First-principles data

Calculations on Si–C bond cleavage in the SiC or SiCO cluster model Si(OH)₃-CH₂SiH₃ by HF in aqueous solution (1 M etchant, +3 explicit H2O, dissociative route) with PBE0-D3(BJ)/SMD//B3LYP-D4 (remark: this method missed its lab check) yield a Gibbs energy of the reactant complex relative to the separated reactants (25 °C) of 11.7 kJ/mol, a Gibbs energy of the first transition state relative to the separated reactants (H transfer, 25 °C) of 148.8 kJ/mol, a Gibbs energy of the first intermediate relative to the separated reactants (with the bond whole, 25 °C) of 148.7 kJ/mol, a Gibbs energy of the second intermediate relative to the separated reactants (with the bond broken and nothing in its place, 25 °C) of 110.8 kJ/mol and a Gibbs energy of the product complex relative to the separated reactants (25 °C) of -74.6 kJ/mol. Calculations on the aqueous cleavage of the Ti-N bond of Ti(NH2)3-NHTi(NH2)3 (a cluster model of a nitrogen-rich nitride of Ti) by H3PO4 (3 extra explicit H2O, [etchant] = 1 M, incoming ligand coordinates to the metal first) with PBE0-D3(BJ)/SMD//B3LYP-D4 (remark: this method missed its lab check; includes the metal's uptake of water; the metal may hold too few waters; forms with a further bridge, which can be much lower, were left out) yield a Gibbs energy of the reactant complex relative to the separated reactants (25 °C) of -377.6 kJ/mol, a Gibbs energy of the intermediate relative to the separated reactants (with the bond whole and a new group other than water on the metal, 25 °C) of -439.4 kJ/mol and a Gibbs energy of the product complex relative to the separated reactants (25 °C) of -527.2 kJ/mol. Calculations on the splitting of the Ge-Ge bond by HF under aqueous conditions in the Ge(GeH₃)₂F-GeH₃ cluster representing germanium (explicit solvation by 3 extra waters, 1 molar etchant, direct channel, not via an adduct) with PBE0-D3(BJ)/SMD//B3LYP-D4 (remark: this method missed its lab check) yield a Gibbs energy of the reactant complex relative to the separated reactants (25 °C) of 20.7 kJ/mol, a Gibbs energy of the transition state relative to the separated reactants (Ge-F forms, Ge-Ge breaks and 4 H transfers, 25 °C) of 152.2 kJ/mol and a Gibbs energy of the product complex relative to the separated reactants (25 °C) of 34.6 kJ/mol. With ωB97M-V/C-PCM//B3LYP-D4, we obtain for the aqueous cleavage of the Si-H bond of Si(OH)-H on an edge of a ten-atom cage cut from silicon and capped with H, as on a (100) face (a cluster model of silicon) by HF2⁻ (3 further explicit waters, etchant at 1 mol/L, associative path) (remark: this method missed its lab check) a Gibbs energy of the reactant complex relative to the separated reactants (25 °C) of 24.8 kJ/mol, a Gibbs energy of the first transition state relative to the separated reactants (Si-F forms and 2 H transfers, 25 °C) of 52.4 kJ/mol, a Gibbs energy of the intermediate relative to the separated reactants (adduct, 25 °C) of 37.1 kJ/mol, a Gibbs energy of the second transition state relative to the separated reactants (Si-H breaks and 2 H transfers, 25 °C) of 87.1 kJ/mol and a Gibbs energy of the product complex relative to the separated reactants (25 °C) of -60.8 kJ/mol. With LC-ωPBE-D3(BJ)/SMD//B3LYP-D4, we obtain for the aqueous oxidation of the Si-Ge bond of SiF3-GeH3 (a cluster model of SiGe) by H2O2 (3 further explicit waters, etchant at 1 mol/L, multistep oxidation) (remark: this method missed its lab check) a Gibbs energy of the reactant complex relative to the separated reactants (25 °C) of 31.6 kJ/mol, a Gibbs energy of the first transition state relative to the separated reactants (Si-O forms and H transfer, 25 °C) of 35.7 kJ/mol, a Gibbs energy of the intermediate relative to the separated reactants (adduct, 25 °C) of 34.9 kJ/mol, a Gibbs energy of the second transition state relative to the separated reactants (Ge-O forms, Si-Ge breaks, O-O breaks and H transfer, 25 °C) of 78.3 kJ/mol and a Gibbs energy of the product complex relative to the separated reactants (25 °C) of -447.9 kJ/mol. With ωB97M-V/SMD//B3LYP-D4, we obtain for the aqueous In(OH)F(H₂O)-NHIn(OH)₂(H₂O) + OH⁻ reaction (In–N cleavage, InN cluster model) (reactants plus 3 explicit H2O, etchant conc. 1 M, hydrolysis route) (remark: this method missed its lab check; includes the metal's uptake of water; the metal may hold too few waters; forms with a further bridge, which can be much lower, were left out) a Gibbs energy of the reactant complex relative to the separated reactants (25 °C) of -53.6 kJ/mol, a Gibbs energy of the transition state relative to the separated reactants (In-N breaks, 25 °C) of 6.7 kJ/mol and a Gibbs energy of the product complex relative to the separated reactants (25 °C) of -35.7 kJ/mol. With r2SCAN-D4/SMD//B3LYP-D4, we obtain for the aqueous Si-Si bond oxidation reaction SiH(SiH₃)₂-SiH₃ + H₂SO₅ (cluster model of silicon) (+3 explicit H2O, [preassociated etchant] = 1 M, one-step oxidation) (remark: this method missed its lab check) a Gibbs energy of the reactant complex relative to the separated reactants (25 °C) of 38.2 kJ/mol, a Gibbs energy of the transition state relative to the separated reactants (2 Si-O bonds form, Si-Si breaks, O-O breaks and 2 H transfers, 25 °C) of 81.7 kJ/mol and a Gibbs energy of the product complex relative to the separated reactants (25 °C) of -438.6 kJ/mol. With ωB97M-V/C-PCM//B3LYP-D4, we obtain for hydrolysis of Si(OH)₃–OSiH₃ (a cluster mimicking SiO₂) at the Si–O bond promoted by H₂SO₄(aq) (1 M pre-complexed etchant, +3 explicit H2O, associative route) (remark: this method missed its lab check) a Gibbs energy of the reactant complex relative to the separated reactants (25 °C) of 11.7 kJ/mol, a Gibbs energy of the first transition state relative to the separated reactants (Si-O forms and H transfer, 25 °C) of 65.3 kJ/mol, a Gibbs energy of the first intermediate relative to the separated reactants (adduct, 25 °C) of 59.1 kJ/mol, a Gibbs energy of the second intermediate relative to the separated reactants (adduct, 25 °C) of 69.6 kJ/mol and a Gibbs energy of the product complex relative to the separated reactants (25 °C) of 34.1 kJ/mol. With PBE0-D3(BJ)/SMD//B3LYP-D4, we obtain for Ga–N bond cleavage in Ga(OH)₂(H₂O)-NHGa(OH)₂(H₂O) (a cluster model of GaN) by H₃PO₄ in aqueous solution (3 extra explicit H2O, [etchant] = 1 M, incoming ligand coordinates to the metal first) (remark: this method missed its lab check; includes the metal's uptake of water; the metal may hold too few waters; forms with a further bridge, which can be much lower, were left out) a Gibbs energy of the reactant complex relative to the separated reactants (25 °C) of -26.9 kJ/mol, a Gibbs energy of the intermediate relative to the separated reactants (with the bond whole and a new group other than water on the metal, 25 °C) of -54.8 kJ/mol, a Gibbs energy of the second transition state relative to the separated reactants (Ga-N breaks and H transfer, 25 °C) of 11.1 kJ/mol and a Gibbs energy of the product complex relative to the separated reactants (25 °C) of -63.6 kJ/mol. Calculations on the aqueous cleavage of the Si-N bond of Si(NHSiH3)(OSiH3)(OH)-NHSiH3 (a cluster model of silicon oxynitride) by F⁻ (3 further explicit waters, etchant at 1 mol/L, associative path) with PBE0-D3(BJ)/SMD//B3LYP-D4 (remark: this method missed its lab check) yield a Gibbs energy of the reactant complex relative to the separated reactants (25 °C) of 19.7 kJ/mol, a Gibbs energy of the first transition state relative to the separated reactants (Si-F forms, 25 °C) of 46.5 kJ/mol, a Gibbs energy of the first intermediate relative to the separated reactants (adduct, 25 °C) of 27.2 kJ/mol, a Gibbs energy of the second transition state relative to the separated reactants (H transfer, 25 °C) of 65.7 kJ/mol, a Gibbs energy of the second intermediate relative to the separated reactants (adduct, 25 °C) of 63.1 kJ/mol and a Gibbs energy of the third transition state relative to the separated reactants (Si-N breaks and H transfer, 25 °C) of 61.4 kJ/mol. Calculations on In–N bond cleavage in InCl₂(H₂O)-NH₂ (a cluster model of InN) by HCl in aqueous solution (with 3 extra waters treated explicitly, 1 mol L⁻¹ preassembled etchant, metal first coordinates the incoming group) with PBE0-D3(BJ)/SMD//B3LYP-D4 (remark: this method missed its lab check; includes the metal's uptake of water; the metal may hold too few waters) yield a Gibbs energy of the reactant complex relative to the separated reactants (25 °C) of -46.1 kJ/mol, a Gibbs energy of the first transition state relative to the separated reactants (In-Cl forms, 25 °C) of -24.5 kJ/mol, a Gibbs energy of the intermediate relative to the separated reactants (with the bond whole and a new group other than water on the metal, 25 °C) of -53.2 kJ/mol, a Gibbs energy of the second transition state relative to the separated reactants (In-N breaks, 25 °C) of -5.5 kJ/mol and a Gibbs energy of the product complex relative to the separated reactants (25 °C) of -41.4 kJ/mol. With ωB97M-V/C-PCM//B3LYP-D4, we obtain for the aqueous cleavage of the Si-N bond of Si(OH)2-NH in the ring Si(OH)2NH(SiH2NH)3 (a cluster model of silicon nitride) by HF with H3O⁺ (1 M pre-complexed etchant, +3 explicit H2O, associative route) (remark: this method missed its lab check) a Gibbs energy of the reactant complex relative to the separated reactants (25 °C) of 1.4 kJ/mol, a Gibbs energy of the first transition state relative to the separated reactants (Si-F forms and H transfer, 25 °C) of 24.8 kJ/mol, a Gibbs energy of the intermediate relative to the separated reactants (adduct, 25 °C) of -25.5 kJ/mol, a Gibbs energy of the second transition state relative to the separated reactants (Si-N breaks, 25 °C) of -14.4 kJ/mol and a Gibbs energy of the product complex relative to the separated reactants (25 °C) of -85.4 kJ/mol.